CoTiO4 (No. 109) / r2SCAN+U / crystal density 4.93 g cm⁻³ / decomposition energy (negative if stable) 153 meV atom⁻¹
Na2CuSiO4 (No. 84) / r2SCAN+U (remark: not an altermagnet) / current spin polarization along the optimal direction 0.00 % / max. AM spin splitting 0.00 eV / mean altermagnetic band splitting 0.000 eV
GdCu3O3 (R-3c) / r2SCAN meta-GGA / site magnetic moment (max.) 6.87 μB / net magnetization 0.00 T / lowest energy among non-FM spin configurations, referenced to FM -1 meV per magnetic atom
SrWBS5 (No. 12) / r2SCAN meta-GGA / cell volume per atom 22.0 Å^3/atom